Na$_2$ClI in R$\bar{3}$m, No. 166; PET-OMat-S (machine-learned potential); energy of formation -1.64 eV/atom
Mg$_2$PBr in P3m1, No. 156, -3.6% biaxial strain in the (0001) plane, other dimensions held; SevenNet-l3i5 (machine-learned potential) (remark: without LO-TO splitting); top optical phonon 333 cm-1